DFT results

With harmonic transition-state theory on rev-vdW-DF2, we obtain for decomposition of adsorbed Co(PF<sub>3</sub>)<sub>2</sub> to adsorbed Co(PF<sub>3</sub>) and adsorbed PF<sub>3</sub> on Al/Co-terminated CoAl(110) (remark: this method missed its lab check on barriers; an earlier saddle may be higher; the saddle is mainly another motion than the bond's breaking) a log10 of the forward rate constant in s⁻¹ (200 °C) of 10.4, a log10 of the forward rate constant in s⁻¹ (300 °C) of 10.8, a log10 of the forward rate constant in s⁻¹ (400 °C) of 11.1 and a log10 of the backward rate constant in s⁻¹ (300 °C, per site at unit coverages) of 7.0.
Calculations on the reaction MoCp(CO)2(NO)* + H* → Mo(CO)2(NO)* + CpH* on Mo(110) precovered with 4.6 H per nm² (supercell area of 1.75 nm²) with harmonic transition-state theory on r²SCAN+rVV10//rev-vdW-DF2 (remark: the same calculation in rev-vdW-DF2 missed its lab check on clean surfaces' barriers; the barrier may be too high, as the path starts above the reactants' lowest state; the path may rise further; only an estimate, as no saddle converged; may be too fast, as any rise to the separated fragments isn't counted; further bonds break past the saddle) yield a log10 of the forward rate constant in s⁻¹ (200 °C, per site at unit coverages) of -23.9, a log10 of the forward rate constant in s⁻¹ (300 °C, per site at unit coverages) of -17.0 and a log10 of the forward rate constant in s⁻¹ (400 °C, per site at unit coverages) of -12.1.
With harmonic transition-state theory on RPBE//rev-vdW-DF2, we obtain for the elementary step Ta(CH<sub>3</sub>)<sub>2</sub>NCl<sub>2</sub>* → Ta(CH<sub>3</sub>)<sub>2</sub>Cl<sub>2</sub>* + N* over the nitrogen-terminated (10-11) facet of ε-phase TaN (remark: a lower path, on which other bonds change too, may exist; the barrier may be too low, as DFT didn't follow the whole path) a log10 of the forward rate constant in s⁻¹ (200 °C) of -4.4, a log10 of the forward rate constant in s⁻¹ (300 °C) of -1.4, a log10 of the forward rate constant in s⁻¹ (400 °C) of 0.7 and a log10 of the backward rate constant in s⁻¹ (300 °C, per site at unit coverages) of 3.6.
With harmonic transition-state theory on RPBE//rev-vdW-DF2, we obtain for scission of surface-bound IrH(PF<sub>3</sub>) into surface-bound IrH and PF<sub>3</sub> on Ir(111) (remark: an earlier saddle may be higher) a log10 of the forward rate constant in s⁻¹ (200 °C) of 1.8, a log10 of the forward rate constant in s⁻¹ (300 °C) of 3.6, a log10 of the forward rate constant in s⁻¹ (400 °C) of 4.9 and a log10 of the backward rate constant in s⁻¹ (300 °C, per site at unit coverages) of 5.9.
Calculations on the elementary step cyclo[CH(SiCl<sub>2</sub>)CHCHCHCH]_ads → Cp_ads + SiCl<sub>2</sub>_ads at the cobalt/silicon-terminated CoSi<sub>2</sub>(110) surface with harmonic transition-state theory on RPBE//rev-vdW-DF2 (remark: the saddle has no imaginary mode on a rigid slab) yield a log10 of the forward rate constant in s⁻¹ (200 °C) of 2.8, a log10 of the forward rate constant in s⁻¹ (300 °C) of 4.5, a log10 of the forward rate constant in s⁻¹ (400 °C) of 5.6 and a log10 of the backward rate constant in s⁻¹ (300 °C, per site at unit coverages) of 5.7.
With harmonic transition-state theory on RPBE//rev-vdW-DF2, we obtain for the reaction Ru(C2H5)Cp(CO)2* + H* → Ru(C2H5)(CO)2* + CpH* on Ru(0001) precovered with 7.5 H per nm² (supercell area of 1.59 nm²) (remark: a lower path, on which other bonds change too, may exist; DFT didn't follow the whole path; may be too fast, as any rise to the separated fragments isn't counted) a log10 of the forward rate constant in s⁻¹ (200 °C, per site at unit coverages) of -3.6, a log10 of the forward rate constant in s⁻¹ (300 °C, per site at unit coverages) of -0.6 and a log10 of the forward rate constant in s⁻¹ (400 °C, per site at unit coverages) of 1.6.
Calculations on the reaction SiH3SiHSiH3* → SiH3SiH* + SiH3* on Si-terminated ZrSi2(021) (axes c < a < b) with harmonic transition-state theory on RPBE//rev-vdW-DF2 (remark: an earlier saddle may be higher) yield a log10 of the forward rate constant in s⁻¹ (200 °C) of 7.7, a log10 of the forward rate constant in s⁻¹ (300 °C) of 8.6 and a log10 of the forward rate constant in s⁻¹ (400 °C) of 9.2.
With harmonic transition-state theory on optB88-vdW//rev-vdW-DF2, we obtain for the reaction HCN* → CH* + N* on Al/Sc-terminated Al3Sc(111) (remark: the same calculation in rev-vdW-DF2 missed its lab check on barriers) a log10 of the forward rate constant in s⁻¹ (200 °C) of 8.0, a log10 of the forward rate constant in s⁻¹ (300 °C) of 9.0, a log10 of the forward rate constant in s⁻¹ (400 °C) of 9.6, a log10 of the backward rate constant in s⁻¹ (300 °C, per site at unit coverages) of 3.0 and a log10 of the reaction probability per collision from the gas (300 °C) of 0.0.
With harmonic transition-state theory on optB88-vdW//rev-vdW-DF2, we obtain for the elementary step Ti(NH<sub>2</sub>)Br* + H* → Ti(NH<sub>2</sub>)* + HBr* on N/Ti-terminated TiN(100) (remark: the same calculation in rev-vdW-DF2 missed its lab check on barriers; freeing the products takes more than this barrier; a lower minimum lies just before the saddle; a reactant or product has no intact minimum) a log10 of the forward rate constant in s⁻¹ (200 °C, per site at unit coverages) of -17.1, a log10 of the forward rate constant in s⁻¹ (300 °C, per site at unit coverages) of -11.8 and a log10 of the forward rate constant in s⁻¹ (400 °C, per site at unit coverages) of -8.0.
With harmonic transition-state theory on optB88-vdW//rev-vdW-DF2, we obtain for the dissociation of adsorbed SiH<sub>3</sub>SiHSiH<sub>3</sub> into adsorbed SiH<sub>3</sub>SiH and SiH<sub>3</sub> on the Si-terminated TaSi<sub>2</sub>(10-12) surface (remark: the same calculation in rev-vdW-DF2 missed its lab check on barriers; an adsorbate has partly split; the saddle has no imaginary mode on a rigid slab; the saddle is mainly another motion than the bond's breaking; further bonds break past the saddle) a log10 of the forward rate constant in s⁻¹ (200 °C) of 8.9, a log10 of the forward rate constant in s⁻¹ (300 °C) of 9.6 and a log10 of the forward rate constant in s⁻¹ (400 °C) of 10.0.
Calculations on Al(N(CH3)2)3* + RuCl2(CO)3* → Al(N(CH3)2)3Cl* + RuCl(CO)3* on the Al-terminated RuAl(100) surface with harmonic transition-state theory on rev-vdW-DF2 (remark: this method missed its lab check on barriers; close to its periodic image, so may depend on the cell's size; further bonds break past the saddle) yield a log10 of the forward rate constant in s⁻¹ (200 °C, per site at unit coverages) of 0.4, a log10 of the forward rate constant in s⁻¹ (300 °C, per site at unit coverages) of 2.3, a log10 of the forward rate constant in s⁻¹ (400 °C, per site at unit coverages) of 3.7 and a log10 of the backward rate constant in s⁻¹ (300 °C, per site at unit coverages) of -3.4.
Calculations on the reaction Ti(C6H6)* → Ti(cyclo[CCHCHCHCHCH])* + H* on Si-terminated TiSi(210) (axes b < c < a) with harmonic transition-state theory on RPBE//rev-vdW-DF2 (remark: the barrier may be too low, as DFT didn't follow the whole path) yield a log10 of the forward rate constant in s⁻¹ (200 °C) of 1.8, a log10 of the forward rate constant in s⁻¹ (300 °C) of 3.7, a log10 of the forward rate constant in s⁻¹ (400 °C) of 5.1 and a log10 of the backward rate constant in s⁻¹ (300 °C, per site at unit coverages) of 6.1.